Calculated properties

(101) surface of α-cristobalite SiO₂ with a single-silanol density of 4.9 nm⁻², O atom (in C3H9O3Si; bonded to 2 O) of the adsorbed product of the step O-SiMe3* + O3 → O-SiMe2(CH2-OOOH)* (earlier: SiMe3(NMe2) binds at O-H and loses NMe2 as HNMe2), at a coverage of 0.61/nm²
functional: PBEsol ΔSCF on r2SCAN+rVV10 geometries
remark: not checked against measurements; the product may have lower forms; less sure, as electrons probably drifted into a level that the hole pulls down
core-level O 1s binding-energy shift (relative to O bonded to 2 O in gaseous O3): -6.75 eV

In-Ga-Zn oxide (amorphous, 5:1:6 metal atomic ratio), O atom (neighbours Ga at 1.86 Å (which has 4 O), Zn at 2.03 Å (3 O), In at 2.15 Å (6 O), Zn at 2.45 Å (5 O); 3.5 Å from the defect) at an O vacancy holding one H (charge -1; as H on metal; the missing O was bonded to 2 In and 2 Zn; nearest metals Zn at 1.8 Å, In at 2.0 Å, Zn at 2.3 Å, In at 2.7 Å and In at 3.7 Å)
functional: LAK ΔSCF on r2SCAN geometries
remark: not checked against measurements; a learned potential made the glass; it may ionize in a larger cell; metals trap two of the electrons, and in HSE06 such forms are almost never as stable as charge +1; without the cell's charged background, about 0.2 eV higher per unit of positive charge
O 1s BE shift vs. mean O BE of the defect-free film: -0.47 eV